{"compound": "bare Re(0001)", "system": "ordered monolayer of the amine C4H11N (R-NH2 → RNH2*, R = butyl), 4.36 molecules per nm², 2 per cell", "method": "rev-vdW-DF2", "total number of gauche linkages in the tails [per cell]": 0, "average number of molecule–surface bonds [per molecule]": 1, "mean d(N_mol–Re_surf) [angstrom]": 2.30}
{"compound": "Au(111) (clean surface)", "system": "ordered monolayer of the alcohol C4H10O (R-OH → RO* + ½ H2, R = butyl), grafting density 5.49 molecules/nm², 2 per simulation cell", "method": "rev-vdW-DF2", "remark": "without the herringbone reconstruction", "total number of gauche linkages in the tails [per cell]": 0, "average number of molecule–surface bonds [per molecule]": 2, "mean d(O_mol–Au_surf) [angstrom]": 2.26}
{"compound": "bare rutile TiO₂(110)", "system": "ordered monolayer of the alcohol C4H10O (R-OH → RO* + H*, R = butyl, H* on a surface anion), grafting density 3.49 molecules/nm², 2 per simulation cell", "method": "rev-vdW-DF2", "remark": "sensitive to the slab's thickness; protons moved, so the layer isn't quite the equation's product", "total number of gauche linkages in the tails [per cell]": 0, "average number of molecule–surface bonds [per molecule]": 1, "mean d(O_mol–Ti_surf) [angstrom]": 2.07}
{"compound": "Ni(111) (clean surface)", "system": "ordered monolayer of the thiol C12H26S (R-SH → RS* + ½ H2, R = dodecyl), grafting density 5.5 molecules/nm², 2 per simulation cell", "method": "rev-vdW-DF2", "remark": "not fully relaxed", "total number of gauche linkages in the tails [per cell]": 0, "average number of molecule–surface bonds [per molecule]": 3, "mean d(S_mol–Ni_surf) [angstrom]": 2.32}
{"compound": "Ta(110) (clean surface)", "system": "ordered monolayer of the alcohol C18H38O (R-OH → RO* + ½ H2, R = octadecyl), grafting density 4.35 molecules/nm², 1 per simulation cell", "method": "rev-vdW-DF2", "total number of gauche linkages in the tails [per cell]": 0, "average number of molecule–surface bonds [per molecule]": 3, "mean d(O_mol–Ta_surf) [angstrom]": 2.23}
{"compound": "pristine TiC(100)", "system": "ordered monolayer of the amine C4H11N (R-NH2 → RNH2*, R = butyl), grafting density 5.36 molecules/nm², 1 per simulation cell", "method": "rev-vdW-DF2", "total number of gauche linkages in the tails [per cell]": 0, "average number of molecule–surface bonds [per molecule]": 1, "length of the bond between the molecule's nitrogen atom and the surface titanium atom [angstrom]": 2.36}
{"compound": "Ru(0001) (clean surface)", "system": "ordered monolayer of the carboxylic acid C12H22O2 (R-COOH → RCOO* + ½ H2, R = undec-10-enyl), grafting density 3.97 molecules/nm², 1 per simulation cell", "method": "rev-vdW-DF2", "total number of gauche linkages in the tails [per cell]": 0, "average number of molecule–surface bonds [per molecule]": 2, "mean d(O_mol–Ru_surf) [angstrom]": 2.10}
{"compound": "Cu(110) (clean surface)", "system": "ordered monolayer of the thiol C18H38S (R-SH → RS* + ½ H2, R = octadecyl), grafting density 5.58 molecules/nm², 1 per simulation cell", "method": "rev-vdW-DF2", "remark": "without the metal adatoms that real thiolates bind", "total number of gauche linkages in the tails [per cell]": 0, "average number of molecule–surface bonds [per molecule]": 2, "mean d(S_mol–Cu_surf) [angstrom]": 2.29}